Simulation summary

- InFeLiF$_{6}$ in P4$_{2}$nm, #102: r2SCAN+U average Bader volume of Li 3.1 Å3, average Bader volume of Fe 9.7 Å3, average Bader volume of In 11.2 Å3, average Bader volume of F 14.3 Å3
- CoFeO$_{5}$P in Pnma, #62: r2SCAN+U average Bader volume of Co 9.5 Å3, average Bader volume of Fe 7.8 Å3, average Bader volume of P 2.7 Å3, average Bader volume of O 13.5 Å3
- GaAu$_{2}$RhBa$_{8}$ in Cmmm, #65: r²SCAN average Bader volume of Ba 44.2 Å3, average Bader volume of Rh 46.8 Å3, average Bader volume of Au 55.0 Å3, average Bader volume of Ga 66.0 Å3
- Cr$_{2}$Mn$_{3}$Ge$_{3}$O$_{12}$ in Ia$\bar{3}$d, #230: r2SCAN+U average Bader volume of Mn 10.2 Å3, average Bader volume of Cr 7.5 Å3, average Bader volume of Ge 7.8 Å3, average Bader volume of O 12.5 Å3